PBEsol run on GeO4Ti (I-4m2), -2.4% (001) biaxial strain (remark: doubtful) finished: mh* (harmonic average over directions) = 2.187 mₑ
r2SCAN run on OsP4 (C2221) finished: mh* (harmonic average over directions) = 0.368 mₑ
rMS-RPBEl run on AgTeTl (Cmcm) finished: mh* (harmonic average over directions) = 0.367 mₑ
PBEsol run on Cl4H2KTl (I422) finished: mh* (harmonic average over directions) = 0.658 mₑ, modulus of rigidity (Hill average) = 7.98 GPa, Young's modulus (Voigt–Reuss–Hill average) = 20.81 GPa, C11 = 30.93 GPa, C12 = 17.37 GPa
LDA run on Sr4AsBiO (I4mm) (remark: doubtful) finished: mh* (harmonic average over directions) = 0.235 mₑ
PBEsol run on Al2Cu2STe3 (C2) finished: mh* (harmonic average over directions) = 0.287 mₑ
mBEEF run on Cd2PbS2Te (Imm2) finished: mh* (harmonic average over directions) = 0.913 mₑ
PBEsol run on F6GaInKNa (F-43m) (remark: doubtful: two programs disagree under PBEsol) finished: mh* (harmonic average over directions) = 1.376 mₑ
PBEsol run on Al2MgSSeTe2 (P1) (remark: doubtful) finished: mh* (harmonic average over directions) = 0.531 mₑ
mTASK run on BaCdO2 (R-3m) finished: mh* (harmonic average over directions) = 0.901 mₑ
rev-vdW-DF2 run on B2O6SnTi (R-3) finished: mh* (harmonic average over directions) = 1.081 mₑ
GAM run on scandium orthoarsenate (Pbcn) finished: mh* (harmonic average over directions) = 4.326 mₑ
PBEsol run on Cs2NaNbSe4 (I-42m) finished: mh* (harmonic average over directions) = 1.121 mₑ, modulus of rigidity (Hill average) = 4.87 GPa, Young's modulus (Voigt–Reuss–Hill average) = 13.27 GPa, C11 = 38.75 GPa, C12 = 5.88 GPa
PBEsol run on BiCaSe3 (C2/m) (remark: doubtful: two programs disagree under PBEsol) finished: mh* (harmonic average over directions) = 0.505 mₑ
MS-PBEl run on AlB2InN4 (Pm) finished: mh* (harmonic average over directions) = 0.669 mₑ
AK13 run on F5GaNa2 (P4/mmm) (remark: doubtful) finished: mh* (harmonic average over directions) = 3.994 mₑ